DFT results

r2SCAN predicts that intermetallic VCr8(100) surface (I4/mmm) (thickness t = 12.7 Å) (remark: doubtful: a missing or small moment may come from starting with too little spin, or none) has a N(E) within ~0.2 eV of E_F of 0.904 states/eV per atom.

MGGAC gives a (10-10) slab of CaCu2Si (calcium copper silicide) (P6_3/mmc) (thickness t = 10.5 Å) (remark: doubtful) a N(E) within ~0.2 eV of E_F of 0.389 states/eV per atom.

r2SCAN+SOC predicts that a (001) slab of Hf2Zr2C3 (hafnium zirconium carbide) (P-1) (thickness t = 5.6 Å) has a N(E) within ~0.2 eV of E_F of 0.719 states/eV per atom.

r2SCAN gives a (110) film of Ta3Cr (about 9 Å thick) a N(E) within ~0.2 eV of E_F of 0.964 states/eV per atom.